When the reaction PH3(g) + Cl* → PH2* + HCl(g) (exchange with a surface group; the two bonds swap partners) at a surface Ge atom on chlorine-terminated Ge(110) surface (1.36 nm² supercell) is calculated with transition-state theory on ωB97M-V//r2SCAN+rVV10 (remark: not checked against measurements; includes the strain of a crowded layer), the log10 of the rate of crossing the barrier in s⁻¹ (from the gas at 1 Torr, per free site, 300 °C) is -16.6, the log10 of the rate of crossing the barrier in s⁻¹ (from the gas at 1 Torr, per free site, 400 °C) is -13.9, the log10 of the rate of crossing the barrier in s⁻¹ (from the gas at 1 Torr, per free site, 500 °C) is -11.8, the log10 of the rate constant of crossing the barrier in s⁻¹ (from the adsorbed state, 300 °C) is -9.7 and the log10 of the rate constant of crossing the barrier in s⁻¹ (from the adsorbed state, 400 °C) is -6.9.
When the reaction O-SiHCl2* + N2O → O-SiCl2(OH)* + N2 (oxidant's insertion; following O-H* + SiHCl3 → O-SiHCl2* + HCl; the grafted Si is bonded to one O of the surface) on α-cristobalite SiO2(101) at a hydroxyl coverage of 4.9 nm⁻² (one OH per silanol Si) (cell area 1.63 nm²) is calculated with transition-state theory on RPBE//r2SCAN+rVV10 (remark: not checked against measurements), the log10 of the rate of crossing the barrier in s⁻¹ (from the gas at 1 Torr, per free site, 100 °C) is -24.9, the log10 of the rate of crossing the barrier in s⁻¹ (from the gas at 1 Torr, per free site, 200 °C) is -18.9, the log10 of the rate of crossing the barrier in s⁻¹ (from the gas at 1 Torr, per free site, 300 °C) is -15.0 and the log10 of the rate of crossing the barrier in s⁻¹ (from the gas at 1 Torr, per free site, 400 °C) is -12.2.
We ran transition-state theory on r2SCAN+rVV10 on the etch step CH3F(g) → CH3 (on 1 Si) + F (on 1 Si) (CH3F breaking its C-F bond) on bare Si(111), with adatoms and rest atoms (2×2) (1.54 nm² cell) (remark: not checked against measurements) and found that its log10 of the rate of crossing the barrier in s⁻¹ (from the gas at 1 Torr, per free site, 25 °C) is -3.8, its log10 of the rate of crossing the barrier in s⁻¹ (from the gas at 1 Torr, per free site, 250 °C) is -1.4, its log10 of the rate of crossing the barrier in s⁻¹ (from the gas at 1 Torr, per free site, 600 °C) is 0.1, its log10 of the rate constant of crossing the barrier in s⁻¹ (from the adsorbed state, 25 °C) is 1.4, its log10 of the rate constant of crossing the barrier in s⁻¹ (from the adsorbed state, 250 °C) is 5.4 and its log10 of the rate constant of crossing the barrier in s⁻¹ (from the adsorbed state, 600 °C) is 7.6.
When the reaction N-SiH2(NEt2)* + NH2 → N-SiH2(NH2)* + NEt2 (ligand's substitution by a radical; following N-H* + SiH2(NEt2)2 → N-SiH2(NEt2)* + HNEt2; the grafted Si is bonded to one NH of the surface) on β-Si3N4(0001) terminated with 6.0 NH2 and 6.0 NH groups per nm² (1.50 nm² supercell) is calculated with transition-state theory on HSE06-D3(BJ)//r2SCAN+rVV10 with a ωB97M-V cluster correction (remark: not checked against measurements), the log10 of the rate of crossing the barrier in s⁻¹ (from the gas at 1 Torr, per free site, 100 °C) is 0.0, the log10 of the rate of crossing the barrier in s⁻¹ (from the gas at 1 Torr, per free site, 200 °C) is 0.4, the log10 of the rate of crossing the barrier in s⁻¹ (from the gas at 1 Torr, per free site, 300 °C) is 0.7, the log10 of the rate of crossing the barrier in s⁻¹ (from the gas at 1 Torr, per free site, 400 °C) is 0.9, the log10 of the rate constant of crossing the barrier in s⁻¹ (from the start of the path, 100 °C) is 6.6 and the log10 of the rate constant of crossing the barrier in s⁻¹ (from the start of the path, 200 °C) is 7.6.